crystal & case & functional & remark & result \\
\hline
CuInP2S6-type monolayer of CuInP2Se6 at the transition state of uniform reversal with its dipole opposite to the polar form's & the polar form is taken with its dipole pointing up, in an applied vertical field D/ε0, positive upward, atoms held fixed & r²SCAN+rVV10 & not checked against measurements & energy relative to its polar form at 2 V/nm 130.26 meV per 10-atom cell \\
the reaction SiHN(CH3)2* → SiN(CH3)2* + H* on Mo(111) & - & rev-vdW-DF2 & - & r(Si···H) of the scissile bond in the transition structure 1.81 Å; magnitude of the imaginary vibrational wavenumber at the saddle point, slab kept rigid 437 cm-1; net Bader charge of the adsorbate at the transition state -0.67 e; zero-point energy contribution to the forward activation barrier -0.04 eV \\
amorphous SiO2 with 4.1 OH per 100 Å² of surface & MoO2Cl2 adsorbed on a full inhibitor layer of bis(dimethylamino)dimethylsilane (bound by SiMe2(NMe2)2 + H* → SiC4H12N* + C2H7N; 2.1 per nm²), 1.45 nm² supercell & r²SCAN+rVV10 & one patch of a glass that a learned potential made; the slab has a lower form & d(Mo_mol···N_inh), shortest 2.38 Å; z-position of the precursor Mo relative to the top heavy atom of the undisturbed layer 2.0 Å; net Bader charge of the adsorbed molecule -0.19 e \\
amorphous 4:2:3 indium-gallium-zinc oxide & O atom (bonded to 1 In, 1 Ga and 1 Zn; 2.84 Å from the defect) at interstitial H (charge -1; as H on metal; nearest metals Ga at 1.6 Å, Zn at 2.0 Å, In at 2.7 Å, Zn at 3.0 Å and Zn at 3.3 Å) & LAK on r²SCAN geometries & such values missed their lab check; a learned potential made the glass; usually not the lowest form at this charge & ¹⁷O quadrupole coupling C_Q (eQV_zz/h) 6.10 MHz \\